Calculated properties

N12-SX predicts that the (110) surface of Cd2OTe [No. 122] (4.1 Å film) (remark: doubtful: this k-mesh is coarse for a metal) has an ionization potential of 6.09 eV.